DFT results

* NbVSb4 [Cm]: r²SCAN E_f -0.20 eV atom⁻¹
* Co2Mn [Fd-3m], chromium replacing manganese, substitution level 1/8: r²SCAN average DOS within approximately ±0.4 eV of the Fermi level 0.764 states/eV per atom, spin polarization around the Fermi energy -56.37 %, cell spin magnetic moment 57.29 μ_B, maximum atom-resolved spin moment 3.708 μ_B
* HgMgS2 [Pmn21]: GGA-PBEsol Debye temperature Θ_D from the average sound velocity 213.2 K
* Zn2Cd3MgS6 [P31m]: GGA-PBEsol Debye temperature Θ_D from the average sound velocity 265.3 K
* BaIrNiAs2 [I-4m2], (100) surface, 6.0 Å film: rev-vdW-DF2 average DOS within approximately ±0.2 eV of the Fermi level 0.344 states/eV per atom
* LiNaPo2Se2S2 [F222]: HSE06 average DOS within approximately ±0.4 eV of the Fermi level 0.172 states/eV per atom
* NiPd3Co3(11-20) slab [R3m], 5.2 Å thick: GGA-PBEsol net magnetic moment μ 1.04 μ_B/atom
* Sc5Ge2Te2 [Cmce], neutral vacancy on the tellurium sublattice, 36 atoms/cell: r²SCAN average outward movement of the atoms coordinating the defect site -0.023 Å, maximum host-atom displacement 0.075 Å
* SnIn2Ag2(100) slab [P4/mbm], 12.3 Å thick: GGA-PBEsol ⟨d_NN⟩ 2.844 Å, film thickness measured between the outermost atomic centers 9.825 Å, shortest interatomic distance d_min 2.715 Å
* TiPt2Cu [P4/mmm], (110) surface, 9.1 Å film: optB88-vdW work function φ 4.99 eV
* Sc5AsTe5 [C2/m], (100) surface, 12.0 Å film: r²SCAN+SOC calculated band gap E_g 0.00 eV
* Al2Pt7CaBa2 [C2/m], cadmium replacing aluminum, substitution level 1/6: GGA-PBEsol substitution energy E_sub 2.08 eV
* InAg3Mg2 [Cmmm], gallium replacing indium, x_Ga = 25%: r²SCAN average DOS within approximately ±0.4 eV of the Fermi level 0.244 states/eV per atom
* Ga6Cu4La [P-6m2], lead replacing gallium (12-fold site), substitution level 1/18: HSE06 substitution energy E_sub 1.22 eV
* Zn8Ti3Zr [P3m1], neutral vacancy on the titanium sublattice (next to 4 Ti and 12 Zn), 36-atom cell, μ_i = μ_i(pure element): r²SCAN+D3(BJ)-ATM E_form 2.61 eV
* La4Ni3Sb8 [Fmm2], neutral Sb vacancy (site 2 of 3), 30-atom cell, from the pure elements: BEEF-vdW (remark: doubtful: it includes the strain energy of another functional's geometry) E_form 1.07 eV
* stannite-type InZn2CuS4(100) slab, 5.4 Å thick: LDA calculated band gap E_g 0.00 eV
* ZrHfSe2Te2 [Pm]: LDA (remark: doubtful: it includes the strain energy of another functional's geometry) E_f -1.11 eV atom⁻¹
* aluminum orthoniobate(010) slab [C2/c], 5.0 Å thick: HSE06 electron affinity (EA) 2.95 eV
* BiInAu [P3m1]: r²SCAN single-crystal elastic constant C44 13.28 GPa, VRH Poisson's ratio 0.418, longitudinal acoustic velocity (polycrystalline average) 2.785 km/s, transverse acoustic velocity v_T in polycrystalline form 1.047 km/s, Debye temperature Θ_D from the average sound velocity 118.8 K
* MoWSe4 [R3m], neutral vacancy on the molybdenum sublattice, 24-atom cell, μ_i = μ_i(pure element): r²SCAN+rVV10 E_form 5.64 eV
* ZnPd5Nb [P4/mmm], neutral palladium-on-zinc antisite defect, 28 atoms/cell: r²SCAN average DOS within approximately ±0.4 eV of the Fermi level 0.462 states/eV per atom
* TiHf2S2Se4 [P3m1], neutral sulfur-on-selenium antisite defect (site 1 of 4), 36 atoms/cell: r²SCAN+D3(BJ) calculated highest occupied to lowest unoccupied eigenvalue gap 0.179 eV
* MnBaP [P4/nmm]: PBEsol+SOC net magnetic moment μ 0.52 μ_B/atom